First-principles data

1. 4H-carborundum, Ge$_{Si}$-O$_{C}$ complex, 4H polytype, charge +1, spin 1/2, on the hexagonal site of C and the quasi-cubic site of Si, about Cs symmetry, nucleus: Si with 4 C at 1.86 to 1.89 Å, 2.96 Å from the atom with the most spin: HSE06 site spin magnetisation (Voronoi-cell integration) 0.025 electrons, integrated s spin density inside the atomic PAW sphere 0.002 electrons, p-orbital spin population in the atom's PAW sphere 0.003 electrons, N$_d$↑ − N$_d$↓ in the atom's PAW sphere 0.007 electrons
2. monoclinic hafnium(IV) oxide, W$_{Hf}$-v$_{Hf}$ complex, charge -1, spin 1/2, about C1 symmetry, nucleus: W with 7 O at 1.75 to 2.30 Å, part of the defect, 3.67 Å from the atom with the most spin: DD-PBE0 on HSE06 geometries (remark: this charge is never the stable one) site spin magnetisation (Voronoi-cell integration) 0.000 electrons